First-principles data

According to optB88-vdW//r2SCAN+rVV10, the reaction [C6H4N3]* + MoCl5 → Cl* + [C6H4N3]MoCl4 at a full inhibitor layer of benzotriazole (bound by benzotriazole + NH2* → C6H4N3* + NH3; 3.4 per nm²) on amorphous Si₃N₄ surface with 4.3 NH₂ nm⁻² and 4.3 NH nm⁻² (in-plane cell area 1.16 nm²) (remark: not checked against measurements; from a constrained structure, not a true saddle; its edge-sharing tetrahedra may be unusually reactive; one patch of a glass that a learned potential made; the slab has a lower form) has a transition-state energy (relative to the separated reactants) of 0.30 eV and an activation barrier (from the adsorbed state) of 1.23 eV.
According to rev-vdW-DF2 on r2SCAN+rVV10 geometries, the reaction Si-O + HF → Si-F + H-O of one molecule with one Si-O bond in non-crystalline SiO₂ (one representative site, d(Si–O) = 1.63 Å, ∠Si–O–Si = 126°, attacked Si bound to 4 O, leaving O to 2 Si) (remark: barely checked against measurements; a learned potential made the glass; probably about 0.2 eV too low, to judge by coupled cluster on molecules; the highest of 2 saddles) has a transition-state energy (relative to the free gas and the empty glass) of 0.99 eV and an activation barrier (from the molecule's lowest state beside the bond) of 1.37 eV.
At the optB88-vdW//r2SCAN+rVV10 level, the reaction ZrCp(NMe2)3 → C11H22N3Zr* + H* (by C-H scission; ZrCp(NMe2)3 = (cyclopentadienyl)tris(dimethylamido)zirconium) at a full inhibitor layer of aniline (bound by aniline → C6H6N* + ½ H2; 2.0 per nm²) on clean W(110) (in-plane cell area 1.48 nm²) (remark: not checked against measurements) shows a transition-state energy (relative to the separated reactants) of -0.48 eV, a shift of the transition-state energy by the inhibitor (inhibited less uninhibited surface, each at its best site) of 2.34 eV and a reaction energy (from the separated reactants to the adsorbed products) of -1.17 eV.
According to optB88-vdW//r2SCAN+rVV10, the reaction RuO4 → RuO3* + O* at a full inhibitor layer of trimethylamine (bound by NMe3 → C3H8N* + ½ H2; 3.2 per nm²), less one molecule per cell, on bare Ru(0001) (1.57 nm² cell) (remark: not checked against measurements; an unconfirmed saddle) has a transition-state energy (relative to the separated reactants) of -4.73 eV and a shift of the transition-state energy by the inhibitor (inhibited less uninhibited surface, each at its best site) of -0.17 eV.